crystal, case, functional, remark, result
gaseous C8H18Si2 (SMILES C[Si](C)(C)C#C[Si](C)(C)C), "from the crystal with space group P21/c, 2 formula units per primitive cell", rev-vdW-DF2, -, total dipole moment μ_tot 0.00 D; average length of the Si–C bonds 1.869 Å
amorphous InGaZnO4 (cooled at 3 K/ps), "Zn atom (neighbours O at 1.93, 1.94 and 1.97 Å; H at 1.69 Å; nearest metal Zn at 2.79 Å; 1.69 Å from the defect) at an O vacancy holding one H (charge +1; as H on metal; the missing O was bonded to 1 In, 1 Ga and 1 Zn; nearest metals In at 1.7 Å, Ga at 2.1 Å, Zn at 2.2 Å, Zn at 2.8 Å and Ga at 3.0 Å)", HSE06 on r2SCAN geometries, "such values missed their lab check; a learned potential made the glass; the sign means little, as η is near 1", ⁶⁷Zn NQCC (C_Q) -9.7 MHz; quadrupole asymmetry parameter η 0.93
planar-constrained hexagonal h-AlN with 16.7% of the cations replaced by La, "lattice-matched in plane to wurtzite (0001), biaxially strained by +3%, one SQS supercell (Al40La8N48)", r2SCAN+rVV10, -, "cell volume per cation 23.08 Å3; lattice parameter ratio c/a 1.427; average in-plane stress (positive = tensile, negative = compressive) -7.9 GPa"
Cl at the Σ7 (321)[-111] symmetric tilt grain boundary in fcc Cu, "substituting on the most compressed Cu site, one solute atom per 0.96 nm²", r²SCAN, this method missed its lab check, segregation energy relative to a substitutional site in bulk Cu (negative = favorable segregation) -1.02 eV